Relaxed structures from a DFT study of one S atom on free-standing pristine monolayer 1H-WSe2

They can include metastable forms, forms that only their symmetry keeps from distorting, and reference structures, such as a clean host or a free molecule. Many lattices were held, and may come from another functional. Learned potentials proposed many of the starting structures, and made any amorphous part.

A sheet (1 S, 54 Se and 27 W atoms), relaxed in r2SCAN+rVV10:
82
Lattice="14.869 8.5846 0 -14.869 8.5846 0 0 0 17" pbc="T T F"
Se -1.659 0.97 5.84
Se 1.657 0.97 5.84
Se -11.548 6.673 5.841
Se 11.547 6.672 5.841
Se -1.665 12.387 5.842
Se 1.663 12.387 5.841
Se -6.609 3.816 5.862
Se -3.309 3.822 5.86
Se -0.002 3.817 5.865
Se 3.306 3.821 5.857
Se 6.609 3.816 5.861
Se -8.255 6.677 5.86
Se -4.957 6.678 5.866
Se -1.654 6.677 5.861
Se 1.651 6.677 5.86
Se 4.955 6.677 5.864
Se 8.253 6.677 5.86
Se -9.912 9.539 5.864
Se -6.609 9.539 5.863
Se -3.309 9.533 5.86
Se -0.001 9.538 5.864
Se 3.307 9.534 5.858
Se 6.607 9.539 5.86
Se 9.91 9.539 5.863
Se -4.957 12.399 5.866
Se 4.956 12.4 5.867
Se -0.001 15.261 5.894
W -3.299 1.914 7.52
W -0.001 1.897 7.517
W 3.297 1.915 7.519
W -8.258 4.773 7.526
W -4.96 4.769 7.527
W -1.658 4.771 7.524
W 1.655 4.771 7.523
W 4.956 4.768 7.525
W 8.258 4.771 7.525
W -9.911 7.623 7.521
W -6.61 7.633 7.528
W -3.303 7.63 7.527
W -0.002 7.628 7.524
W 3.302 7.63 7.524
W 6.607 7.635 7.525
W 9.909 7.622 7.52
W -13.167 7.66 7.506
W 13.166 7.66 7.506
W -8.259 10.495 7.525
W -4.956 10.489 7.526
W -1.663 10.494 7.521
W 1.66 10.494 7.52
W 4.954 10.487 7.524
W 8.257 10.493 7.525
W -0.001 13.295 7.506
W -3.296 13.359 7.519
W 3.293 13.359 7.519
Se -0.001 15.261 9.076
Se -1.657 0.957 9.188
Se 1.655 0.957 9.188
Se -3.307 3.817 9.189
Se -0.001 3.809 9.179
Se 3.304 3.817 9.187
Se 6.609 3.816 9.189
Se -11.562 6.68 9.189
Se -8.26 6.678 9.191
Se -4.957 6.677 9.19
Se -1.652 6.676 9.19
Se 1.649 6.676 9.188
Se 4.955 6.677 9.186
Se 8.257 6.678 9.188
Se 11.56 6.679 9.189
Se -9.915 9.539 9.181
Se -6.61 9.541 9.19
Se -3.305 9.537 9.191
Se -0.001 9.54 9.179
Se 3.303 9.536 9.189
Se 6.606 9.54 9.19
Se 9.913 9.537 9.181
Se -4.951 12.404 9.182
Se -1.653 12.395 9.189
Se 1.65 12.395 9.19
Se 4.949 12.402 9.181
Se 8.258 12.399 9.19
S 0 15.257 11.16

A sheet (1 S, 54 Se and 27 W atoms), relaxed in r2SCAN+rVV10:
82
Lattice="14.869 8.5846 0 -14.869 8.5846 0 0 0 17" pbc="T T F"
Se 6.604 3.813 6.336
Se -1.653 6.647 6.335
Se -8.3 6.665 6.332
Se -4.979 6.674 6.304
Se 1.673 6.674 6.304
Se 4.994 6.665 6.331
Se -6.649 9.53 6.305
Se -3.316 9.523 6.286
Se 0.01 9.523 6.285
Se 3.343 9.53 6.304
Se -4.98 12.388 6.319
Se -1.653 12.39 6.326
Se 1.674 12.388 6.318
Se 4.959 12.397 6.336
Se -3.299 3.795 6.422
Se -0.007 3.794 6.422
Se 3.301 3.778 6.369
Se 8.318 6.697 6.408
Se -9.963 9.53 6.369
Se 6.657 9.53 6.368
Se 8.262 12.363 6.369
Se 3.245 15.281 6.409
Se 1.576 0.953 6.489
Se 9.986 9.537 6.489
Se -3.263 15.271 6.5
Se -0.042 15.271 6.5
Se 13.216 9.468 6.805
W -4.986 4.816 8.008
W 1.679 4.816 8.008
W 4.963 4.764 8.005
W -9.919 7.623 8.028
W -6.633 7.63 7.971
W -3.321 7.636 7.964
W 0.014 7.636 7.964
W 3.327 7.63 7.97
W 6.614 7.623 8.028
W -8.278 10.485 7.996
W -4.977 10.462 7.959
W -1.653 10.456 7.954
W 1.671 10.462 7.959
W 4.973 10.485 7.996
W -6.615 13.328 8.014
W -3.341 13.262 8.018
W 0.035 13.262 8.018
W 3.309 13.327 8.014
W 6.6 13.348 8.005
W -1.653 4.802 8.063
W 9.929 7.614 8.146
W -11.578 10.477 8.076
W 8.272 10.477 8.075
W 1.634 16.198 8.146
W -3.365 2.028 8.224
W 0.058 2.027 8.225
W -1.653 16.008 8.335
Se -4.982 6.734 9.646
Se 1.676 6.734 9.646
Se -6.62 9.524 9.638
Se -3.313 9.527 9.621
Se 0.007 9.527 9.621
Se 3.314 9.524 9.637
Se -6.628 3.841 9.687
Se 3.322 3.841 9.687
Se 8.217 6.633 9.719
Se -8.253 6.672 9.664
Se -1.653 6.749 9.653
Se 4.947 6.672 9.664
Se -9.894 9.528 9.697
Se 6.587 9.528 9.696
Se -4.998 12.31 9.666
Se -1.653 12.303 9.655
Se 1.692 12.309 9.666
Se -8.271 12.381 9.669
Se 4.965 12.381 9.67
Se 3.346 15.217 9.719
Se -3.399 4.028 9.76
Se 0.092 4.028 9.76
Se -13.188 9.535 9.814
Se 9.881 9.536 9.814
Se -3.432 15.011 9.79
Se 0.126 15.011 9.79
Se -1.655 1.804 10.161
S 13.215 8.342 10.715

A sheet (1 S, 54 Se and 27 W atoms), relaxed in r2SCAN+rVV10:
82
Lattice="14.869 8.5846 0 -14.869 8.5846 0 0 0 17" pbc="T T F"
Se -8.248 6.683 6.241
Se 4.957 12.385 6.241
Se -6.603 3.811 6.276
Se 3.292 3.821 6.319
Se 6.636 3.843 6.287
Se 1.64 6.628 6.323
Se -11.564 6.676 6.281
Se -4.938 6.693 6.273
Se 4.97 6.664 6.292
Se -9.882 9.547 6.257
Se -3.287 9.532 6.292
Se -0.01 9.5 6.287
Se 3.296 9.495 6.261
Se 6.603 9.513 6.273
Se -6.576 9.566 6.261
Se -4.92 12.435 6.323
Se -1.664 12.407 6.319
Se 1.659 12.368 6.257
Se -0.02 3.743 6.428
Se -3.302 3.772 6.435
Se -1.645 6.609 6.358
Se 8.322 6.704 6.358
Se 11.617 6.729 6.428
Se -13.214 9.532 6.362
Se 9.951 9.557 6.435
Se 0.006 15.261 6.362
Se -1.702 0.982 6.705
W -8.273 4.776 7.909
W -9.882 7.629 7.916
W -6.605 7.652 7.916
W -8.23 10.502 7.927
W 1.659 10.46 7.926
W 4.939 10.478 7.916
W 3.32 13.327 7.916
W -5 4.829 7.966
W 1.649 4.75 8.023
W 4.974 4.766 7.959
W -13.168 7.602 8.002
W -3.305 7.636 7.969
W 0.009 7.616 7.981
W 3.307 7.607 7.953
W 6.603 7.628 7.969
W -11.492 10.482 7.958
W -4.935 10.5 7.953
W -1.641 10.478 7.959
W 8.186 10.499 7.966
W 0.045 13.295 7.958
W -6.592 13.352 7.982
W -3.29 13.365 8.023
W -1.659 4.748 8.088
W 9.927 7.646 8.088
W 0.137 1.874 8.151
W -1.555 16.113 8.151
W -3.461 1.997 8.253
Se 3.35 3.804 9.639
Se -6.671 3.851 9.608
Se -11.489 6.632 9.604
Se -8.249 6.679 9.576
Se -4.993 6.739 9.619
Se 1.669 6.681 9.649
Se 4.955 6.666 9.625
Se -9.837 9.52 9.599
Se -6.597 9.544 9.595
Se -3.296 9.543 9.625
Se 0.018 9.535 9.619
Se 3.304 9.525 9.595
Se 6.535 9.538 9.619
Se 1.705 12.342 9.599
Se -8.249 12.385 9.619
Se -4.952 12.382 9.649
Se -1.62 12.365 9.639
Se 4.96 12.388 9.576
Se -3.434 4.021 9.732
Se -1.65 6.717 9.669
Se 8.227 6.654 9.669
Se -12.984 9.501 9.696
Se 9.669 9.548 9.731
Se 0.148 15.078 9.696
Se 0.024 3.813 9.752
Se -3.29 15.241 9.752
S -0.87 0.502 9.918
Se -2.567 1.48 10.759

A sheet (1 S, 54 Se and 27 W atoms), relaxed in r2SCAN+rVV10:
82
Lattice="14.869 8.5846 0 -14.869 8.5846 0 0 0 17" pbc="T T F"
Se -1.656 0.967 5.895
Se 1.654 0.968 5.894
Se -6.608 3.815 5.924
Se -3.306 3.819 5.922
Se -0.001 3.82 5.922
Se 3.304 3.82 5.922
Se 6.606 3.815 5.924
Se -11.553 6.673 5.895
Se -8.258 6.676 5.922
Se -4.957 6.677 5.927
Se -1.654 6.678 5.924
Se 1.651 6.678 5.923
Se 4.955 6.677 5.927
Se 8.256 6.676 5.922
Se 11.551 6.672 5.895
Se -9.915 9.538 5.922
Se -6.611 9.537 5.924
Se -3.309 9.536 5.922
Se -0.001 9.539 5.922
Se 3.306 9.536 5.922
Se 6.609 9.537 5.924
Se 9.912 9.538 5.922
Se -4.961 12.398 5.922
Se -1.664 12.391 5.895
Se 1.661 12.391 5.895
Se 4.959 12.398 5.922
Se -0.001 15.262 5.884
W -13.205 7.639 7.545
W 13.203 7.638 7.545
W -0.001 13.339 7.545
W -3.296 1.906 7.578
W -0.001 1.897 7.57
W 3.293 1.906 7.578
W -8.26 4.77 7.586
W -4.957 4.768 7.588
W -1.655 4.77 7.586
W 1.653 4.771 7.585
W 4.955 4.767 7.588
W 8.258 4.77 7.585
W -9.92 7.623 7.578
W -6.611 7.632 7.588
W -3.304 7.632 7.588
W -0.001 7.631 7.586
W 3.302 7.632 7.588
W 6.609 7.632 7.588
W 9.917 7.623 7.579
W -8.262 10.492 7.586
W -4.958 10.49 7.586
W -1.657 10.501 7.578
W 1.655 10.501 7.578
W 4.955 10.491 7.585
W 8.26 10.492 7.586
W -3.296 13.359 7.571
W 3.293 13.359 7.57
S -0.001 15.262 8.998
Se -3.302 3.81 9.248
Se -0.001 3.803 9.241
Se 3.3 3.81 9.248
Se -8.268 6.677 9.248
Se 8.265 6.677 9.248
Se -13.226 9.517 9.235
Se -9.922 9.534 9.241
Se -3.302 9.543 9.248
Se -0.001 9.548 9.241
Se 3.3 9.544 9.248
Se 9.92 9.534 9.242
Se 13.224 9.517 9.235
Se -4.947 12.406 9.241
Se -1.639 12.418 9.235
Se 1.636 12.418 9.235
Se 4.945 12.406 9.241
Se -3.283 15.265 9.235
Se 3.28 15.265 9.235
Se -4.957 6.677 9.25
Se -1.651 6.677 9.251
Se 1.649 6.677 9.251
Se 4.955 6.677 9.25
Se -6.61 9.54 9.251
Se 6.608 9.54 9.251
Se -8.261 12.398 9.25
Se 8.259 12.398 9.25
Se -0.001 15.262 11.116

A sheet (1 S, 54 Se and 27 W atoms), relaxed in r2SCAN+rVV10:
82
Lattice="14.869 8.5846 0 -14.869 8.5846 0 0 0 17" pbc="T T F"
Se 12.879 9.344 6.445
Se 6.539 3.775 6.842
Se -0.048 4.02 6.82
Se -8.189 6.61 6.833
Se -4.919 6.648 6.841
Se 4.886 6.638 6.842
Se 8.173 6.627 6.824
Se 11.465 6.622 6.844
Se -1.662 6.8 6.794
Se 1.633 6.882 6.751
Se -13.065 9.396 6.821
Se -9.745 9.421 6.752
Se -6.566 9.501 6.831
Se 6.565 9.498 6.83
Se 9.815 9.48 6.844
Se -3.311 9.574 6.83
Se -0.023 9.634 6.833
Se 3.293 9.595 6.831
Se -5.014 12.383 6.831
Se -1.676 12.443 6.827
Se 1.645 12.448 6.841
Se 4.984 12.377 6.83
Se 8.285 12.359 6.827
Se 3.406 15.192 6.795
Se 3.143 3.723 6.922
Se -3.265 3.757 6.888
Se -0.031 15.325 6.889
S -0.959 1.355 8.501
W 1.198 2.6 8.501
W -4.949 4.731 8.5
W 4.876 4.724 8.499
W 8.193 4.733 8.499
W -1.688 4.968 8.5
W 1.56 5.138 8.5
W -9.826 7.567 8.5
W -6.564 7.595 8.5
W 6.543 7.591 8.499
W 9.806 7.57 8.499
W -3.291 7.675 8.5
W -0.013 7.738 8.5
W 3.27 7.696 8.499
W 13.054 7.694 8.5
W -11.293 10.229 8.5
W 11.537 10.321 8.5
W -8.221 10.431 8.5
W -4.961 10.489 8.5
W 1.643 10.549 8.499
W 4.951 10.49 8.499
W 8.202 10.463 8.499
W -1.68 10.552 8.499
W -3.36 13.319 8.5
W 3.349 13.343 8.5
W 6.646 13.301 8.5
W -0.03 13.379 8.5
W 1.806 16.086 8.5
Se 3.142 3.723 10.077
Se -3.265 3.758 10.112
Se -0.032 15.325 10.112
Se 6.539 3.775 10.157
Se -0.048 4.021 10.18
Se -8.189 6.61 10.166
Se -4.919 6.648 10.159
Se 4.885 6.638 10.157
Se 8.172 6.627 10.174
Se 11.464 6.622 10.155
Se -1.662 6.8 10.205
Se 1.634 6.882 10.248
Se -13.064 9.396 10.181
Se -9.744 9.421 10.248
Se -6.566 9.502 10.168
Se 6.564 9.498 10.168
Se 9.814 9.48 10.155
Se -3.311 9.574 10.169
Se -0.023 9.634 10.166
Se 3.293 9.595 10.168
Se -5.014 12.383 10.168
Se -1.676 12.443 10.172
Se 1.645 12.447 10.159
Se 4.984 12.377 10.169
Se 8.285 12.359 10.172
Se 3.406 15.192 10.206
Se 12.878 9.344 10.555

A sheet (1 S, 54 Se and 27 W atoms), relaxed in r2SCAN+rVV10:
82
Lattice="14.869 8.5846 0 -14.869 8.5846 0 0 0 17" pbc="T T F"
Se -6.617 3.819 6.729
Se 6.613 3.819 6.729
Se -4.963 6.684 6.706
Se 4.958 6.684 6.706
Se -6.603 9.538 6.706
Se -3.311 9.531 6.706
Se -0.002 9.53 6.729
Se 3.306 9.531 6.706
Se 6.598 9.538 6.706
Se -3.295 3.834 6.778
Se -0.002 3.812 6.809
Se 3.29 3.834 6.778
Se -11.57 6.678 6.809
Se -8.279 6.683 6.755
Se -1.651 6.66 6.755
Se 1.647 6.66 6.755
Se 8.274 6.682 6.754
Se 11.565 6.678 6.808
Se -9.905 9.518 6.778
Se 9.9 9.518 6.778
Se -4.946 12.41 6.754
Se -1.677 12.4 6.777
Se 1.673 12.4 6.777
Se 4.941 12.411 6.755
Se -1.665 0.96 7.048
Se 1.66 0.96 7.048
Se -0.002 15.249 7.047
W -8.256 4.765 8.403
W -4.975 4.806 8.393
W 4.971 4.806 8.393
W 8.251 4.765 8.403
W -6.595 7.64 8.382
W -3.323 7.639 8.382
W -0.002 7.639 8.403
W 3.318 7.639 8.382
W 6.591 7.64 8.382
W -8.222 10.488 8.393
W -4.958 10.474 8.382
W -1.678 10.459 8.393
W 1.674 10.459 8.393
W 4.954 10.474 8.382
W 8.218 10.488 8.393
W -3.46 1.996 8.486
W 3.455 1.996 8.486
W -1.641 4.801 8.474
W 1.637 4.801 8.474
W -9.894 7.603 8.474
W 9.889 7.603 8.474
W -0.002 13.176 8.486
W -3.341 13.349 8.474
W 3.336 13.349 8.474
W -0.003 2.187 8.689
W 12.973 7.491 8.688
W 1.891 16.076 8.689
S 14.866 8.584 9.373
Se -6.616 3.818 10.055
Se 6.612 3.818 10.055
Se -3.375 3.919 10.113
Se 3.37 3.918 10.113
Se -8.195 6.662 10.077
Se -4.965 6.702 10.055
Se -1.676 6.743 10.077
Se 1.671 6.743 10.077
Se 4.96 6.701 10.055
Se 8.19 6.662 10.077
Se -9.792 9.546 10.113
Se -6.586 9.531 10.055
Se -3.325 9.521 10.055
Se -0.002 9.532 10.055
Se 3.32 9.52 10.055
Se 6.582 9.531 10.055
Se 9.787 9.546 10.113
Se -5.005 12.348 10.077
Se -1.71 12.289 10.113
Se 1.705 12.289 10.113
Se 5.001 12.348 10.078
Se -2.012 1.161 10.294
Se 2.007 1.16 10.293
Se -0.002 4.039 10.292
Se 11.369 6.565 10.291
Se -0.003 14.848 10.293
Se 3.495 15.15 10.292

A sheet (1 S, 54 Se and 27 W atoms), relaxed in r2SCAN+rVV10:
82
Lattice="14.869 8.5846 0 -14.869 8.5846 0 0 0 17" pbc="T T F"
Se 12.959 9.254 6.585
Se 8.184 6.606 6.832
Se 1.644 6.924 6.805
Se -9.793 9.428 6.781
Se 9.796 9.45 6.76
Se 6.566 9.504 6.827
Se 3.299 9.614 6.845
Se 4.968 12.403 6.827
Se 8.281 12.369 6.839
Se -3.382 15.178 6.838
Se -3.282 3.804 6.911
Se 0.029 4.123 6.854
Se -8.213 6.626 6.853
Se 4.899 6.643 6.851
Se -4.926 6.66 6.881
Se -1.656 6.738 6.93
Se -13.196 9.458 6.889
Se -6.588 9.5 6.874
Se -3.318 9.535 6.892
Se -0.04 9.616 6.879
Se -8.328 12.353 6.864
Se -5.009 12.357 6.86
Se -1.698 12.403 6.874
Se 1.635 12.423 6.862
Se -0.016 15.226 6.854
Se 3.332 15.235 6.852
Se 3.163 3.728 6.973
W 11.421 10.293 8.436
W -4.976 4.75 8.53
W 4.904 4.74 8.527
W -9.852 7.579 8.523
W -6.586 7.59 8.536
W 6.555 7.595 8.498
W 9.826 7.579 8.48
W 3.313 7.73 8.522
W -11.335 10.216 8.541
W -8.256 10.435 8.531
W 8.226 10.441 8.485
W -4.973 10.477 8.545
W 1.641 10.539 8.529
W 4.961 10.518 8.5
W -6.669 13.301 8.519
W -3.382 13.312 8.536
W 3.331 13.344 8.512
W 6.627 13.307 8.506
W -0.033 13.354 8.53
W -1.719 16.102 8.48
W 1.651 16.098 8.532
W 1.22 2.687 8.59
W -1.623 4.887 8.645
W 1.633 5.202 8.576
W -3.315 7.647 8.575
W 0.001 7.755 8.574
W -1.687 10.525 8.553
S -1.181 2.429 8.682
Se 3.209 3.724 10.129
Se -3.371 3.728 10.175
Se -8.224 6.603 10.188
Se -4.959 6.639 10.217
Se 8.194 6.634 10.166
Se 11.47 6.637 10.17
Se 4.924 6.662 10.178
Se -13.157 9.418 10.211
Se 13.088 9.386 10.178
Se -6.598 9.499 10.2
Se 6.581 9.508 10.156
Se 9.816 9.459 10.167
Se -3.329 9.561 10.226
Se -0.018 9.649 10.227
Se 3.327 9.627 10.186
Se 8.256 12.34 10.17
Se -8.32 12.364 10.187
Se -5.024 12.378 10.207
Se -1.698 12.424 10.205
Se 1.654 12.433 10.183
Se 4.974 12.395 10.18
Se -0.039 15.238 10.189
Se 3.342 15.213 10.191
Se -1.659 6.789 10.279
Se 1.697 6.968 10.297
Se -9.78 9.415 10.281
Se 0.159 4.223 10.415
